Calculations on Rh2PdCdO6 (Cmmm) with DFT-r2SCAN yield an unscreened plasma energy of the conduction electrons of 2.04 eV, a lowest principal unscreened plasma frequency of 1.21 eV, a position of the lowest plasmon resonance of 8.35 eV, a solar absorptance of an opaque sample of 69 %, a T_lum (film thickness 10 nm) of 51 % and an energy width ΔE of the hyperbolic window of 0.00 eV.
Calculations on Al6Ru5Ni (Immm) with DFT-r2SCAN yield an unscreened plasma energy of the conduction electrons of 5.15 eV, a lowest principal unscreened plasma frequency of 4.62 eV, a position of the lowest plasmon resonance of 23.16 eV, a solar absorptance of an opaque sample of 40 %, a T_lum (film thickness 10 nm) of 40 % and an energy width ΔE of the hyperbolic window of 0.00 eV.
Calculations on AlHf3N (Cmcm) with DFT-r2SCAN yield an unscreened plasma energy of the conduction electrons of 3.96 eV, a lowest principal unscreened plasma frequency of 1.87 eV, a solar absorptance of an opaque sample of 48 %, a T_lum (film thickness 10 nm) of 26 % and an average interband ε₂ between 800 and 2500 nm of 20.
Calculations on Ru4Ca3Si4 (I-43m) with DFT-r2SCAN yield an unscreened plasma energy of the conduction electrons of 1.80 eV, a position of the lowest plasmon resonance of 16.99 eV, a Q_LSP (−ε′/ε″) at 633 nm of 0.24, a solar absorptance of an opaque sample of 46 %, a T_lum (film thickness 10 nm) of 40 % and an average interband ε₂ between 800 and 2500 nm of 40.
With DFT-r2SCAN, we obtain for NiZr5 (Cm) an unscreened plasma energy of the conduction electrons of 2.72 eV, a lowest principal unscreened plasma frequency of 2.40 eV, a position of the lowest plasmon resonance of 16.46 eV, a Q_LSP (−ε′/ε″) at 633 nm of 0.17, a solar absorptance of an opaque sample of 37 % and a T_lum (film thickness 10 nm) of 20 %.
Calculations on Ti3ZnO (Cmcm) with DFT-r2SCAN yield an unscreened plasma energy of the conduction electrons of 3.36 eV, a lowest principal unscreened plasma frequency of 2.03 eV, a position of the lowest plasmon resonance of 15.51 eV, a solar absorptance of an opaque sample of 44 %, a T_lum (film thickness 10 nm) of 22 % and an energy width ΔE of the hyperbolic window of 0.00 eV.
Calculations on Zn4Au3PdBa2 (P-4m2) with DFT-r2SCAN yield an unscreened plasma energy of the conduction electrons of 4.38 eV, a lowest principal unscreened plasma frequency of 3.30 eV, a position of the lowest plasmon resonance of 19.52 eV, a Q_LSP (−ε′/ε″) at 633 nm of 0.71, a solar absorptance of an opaque sample of 33 % and a T_lum (film thickness 10 nm) of 29 %.
With DFT-r2SCAN, we obtain for GaAgMg14 (Amm2) an unscreened plasma energy of the conduction electrons of 5.48 eV, a lowest principal unscreened plasma frequency of 5.28 eV, a position of the lowest plasmon resonance of 11.04 eV, a Q_LSP (−ε′/ε″) at 633 nm of 3.3, a solar absorptance of an opaque sample of 11 % and a T_lum (film thickness 10 nm) of 23 %.
Calculations on FeCo6 (I4/mmm) with DFT-r2SCAN yield an unscreened plasma energy of the conduction electrons of 7.61 eV, a lowest principal unscreened plasma frequency of 7.27 eV, a position of the lowest plasmon resonance of 15.43 eV, a Q_LSP (−ε′/ε″) at 633 nm of 0.09, a solar absorptance of an opaque sample of 30 % and a T_lum (film thickness 10 nm) of 29 %.
Calculations on Ga2Ir3La5 (I2_13) with DFT-r2SCAN yield an unscreened plasma energy of the conduction electrons of 1.82 eV, a position of the lowest plasmon resonance of 12.25 eV, a solar absorptance of an opaque sample of 48 %, a T_lum (film thickness 10 nm) of 25 % and an average interband ε₂ between 800 and 2500 nm of 30.
Calculations on type-II clathrate Na2CsGe17 with DFT-r2SCAN yield an unscreened plasma energy of the conduction electrons of 2.47 eV, a position of the lowest plasmon resonance of 1.36 eV, a width of the transparent region above the plasmon frequency of 0.00 eV, a solar absorptance of an opaque sample of 56 %, a T_lum (film thickness 10 nm) of 37 % and an average interband ε₂ between 800 and 2500 nm of 13.
With DFT-r2SCAN, we obtain for AuMg2 (P-62m) an unscreened plasma energy of the conduction electrons of 5.87 eV, a lowest principal unscreened plasma frequency of 5.77 eV, a position of the lowest plasmon resonance of 9.18 eV, a Q_LSP (−ε′/ε″) at 633 nm of 1.3, a solar absorptance of an opaque sample of 19 % and a T_lum (film thickness 10 nm) of 23 %.